{"formula": "C6HBr2N3O6", "sg": "C2", "case": "at 1.5 GPa", "xc": "rVV10", "theoretical smallest direct gap [eV]": 2.175}
{"formula": "Mg2Sn5S5Se2", "sg": "R3m", "case": "-2.4% biaxial strain in the (10-10) plane, other dimensions held", "xc": "DFT-LDA", "density of states within about 0.4 eV of the Fermi level [states/eV per atom]": 0.070}